First-principles data

Q: What does r²SCAN+SOC give for Ta6CrOsRu4 [No. 71] (at p = 1.5 GPa)?
A: The DOS near EF (about ±0.4 eV) is 0.811 states/eV per atom.

Task: estimate the Hartree-Fock result for CaSnC2O6 [No. 148] (ε_biax = +3% in the (0001) plane, all other strains zero).
Answer: calculated band gap Eg 11.52 eV

Q: What does r²SCAN give for CeYNi2Bi2 [No. 115]?
A: The DOS near EF (about ±0.2 eV) is 0.340 states/eV per atom, the DOS spin polarization near EF is 69.12 % and the maximum local spin moment is 0.881 μ_B.

Task: estimate the rSCAN result for RhPtAl2 [No. 225] (in the RhNiAl2 lattice).
Answer: DOS near EF (about ±0.2 eV) 0.577 states/eV per atom and mean Fermi velocity ⟨vF⟩ 5.241 10⁵ m/s

Q: What does vdW-DF3-opt2 give for NaAu3ZrTe4 [No. 215]?
A: The mean atomic volume is 30.8 Å^3/atom.

Q: What does MACE-MPA-0 (machine-learned potential) give for Mo2PtCo5 [No. 38]?
A: The bulk modulus B0 is 248 GPa.

Q: What does LDA give for Ta8SeS3 [No. 107] (at p = 3 GPa)?
A: The mean atomic volume is 16.1 Å^3/atom.

Q: What does PBEsol+D3 give for SnGe2SiSe8 [No. 81] (remark: doubtful: it includes the strain energy of another functional's geometry)?
A: The E_form is -0.26 eV atom⁻¹.